DFT results

r²SCAN gives a (0 4 3)-oriented NaTa3N5 surface (Cmcm) a surface energy σ of 1.17 J/m².